quartz (SiO2) [P3121], neutral interstitial Li atom, Si-rich environment, 27 atoms per supercell
functional: PBEsol+D3
remark: doubtful: it includes the strain energy of another functional's geometry
defect formation energy: 1.19 eV